Calculated properties

Hf2 O6 Sn1 (Pbcn)
functional: r²SCAN
net moment: 0.0 μB/atom

Tb2O3 (C2/m)
functional: PET-OMat corrected by r²SCAN, by classical dynamics at 300 K
linear thermal expansion at 300 K in dynamics under a potential corrected by DFT: 10.4 10⁻⁶/K

Cs4CoFe3O8 (P1)
functional: r²SCAN+U
largest atomic moment: 3.67 μB
magnetisation: 0.04 T
lead of parallel spins over the best other order: -350 meV per magnetic atom

NpPd2Ge2 (P4/nmm)
functional: GGA-PBEsol
volume: 18 Å³/atom

Be11 Co5 Ni4 (P4/mmm)
functional: r²SCAN
net moment: 0.0 μB/atom

Al4 Ge2 Ni1 Y1 (R-3m)
functional: r²SCAN
energy of formation: -0.6 eV/atom

Cs1 O8 P3 (P1)
functional: r²SCAN
volume: 16 Å³/atom

Fe1 Mg1 O8 S2 (C2/m)
functional: r²SCAN+U
net moment: 0.3 μB/atom

F6 Ge1 Mg1 (Pna21)
functional: r²SCAN
net moment: 0.0 μB/atom

PdF2-type NiF2 (Pa-3)
functional: a study of an altermagnet's splitting in HSE06 (with r²SCAN+U's k-mesh correction)
remark: from a coarse k-mesh
mean altermagnetic splitting in HSE06: 0.022 eV

Mg1 O4 Tl2 (P4122), gap: HSE06, wavelength: 808, thickness: 500
functional: r²SCAN with independent particles and HSE06's gap, at long wavelengths
long-wave refractive index by independent particles: 2.35
long-wave birefringence by independent particles: 0.014

As2 Cu1 F2 Fe1 Sr2 (Pccm)
functional: r²SCAN
largest atomic moment: 3.04 μB
magnetisation: 0.00 T
lead of parallel spins over the best other order: -315.5 meV per magnetic atom

Nb4 O13 Pb3 (R3m)
functional: r²SCAN
density: 6.66 g/cm³
energy above competing phases: 9 meV/atom
cohesive energy: 6.03 eV/atom

Gd1 P4 Ru4 Sr1 (P4/mmm)
functional: r²SCAN
net moment: 0.0 μB/atom

B2 MgAu (Pm-3m)
functional: r²SCAN
energy given off on taking up N2: 1.57 eV per molecule
mass that the first step takes up as N2: 2.8 %

F8 Lu2 Pb1 (Cm)
functional: HSE
computed band gap: 7.2 eV

NiPt(BO3)2 (R-3)
functional: GGA-PBE
net moment: 0.0 μB/atom

Fe1 O10 Sr9 (Pmmm)
functional: r²SCAN+U
density: 5.02 g/cm³
energy above competing phases: 12 meV/atom

Lu3 O6 Y1 (C2/m)
functional: r²SCAN+rVV10
volume: 13 Å³/atom

Tl3MnI5 (I4/mcm)
functional: r²SCAN+U
largest atomic moment: 4.51 μB
magnetisation: 0.00 T
lead of parallel spins over the best other order: -1 meV per magnetic atom

Rb2SnTeO6 (P-31c)
functional: HSE
computed band gap: 4.3 eV

Mn3Al4Si2 (I4/mmm)
functional: r²SCAN
density: 4.82 g/cm³
energy above competing phases: 27 meV/atom
cohesive energy: 3.98 eV/atom
states at Fermi level: 0.13 per eV per atom

B6 Zr1 (Pm-3m), without spin polarization
functional: r²SCAN
energy of formation: -0.1 eV/atom

B3 Ni2 Y1 (I4/mmm)
functional: r²SCAN
remark: the magnetic order is undecided
largest atomic moment: 0.14 μB
magnetisation: 0.00 T
size of the spin polarisation at Fermi level: 0.0 %
lead of parallel spins over the best other order: 0.0 meV per magnetic atom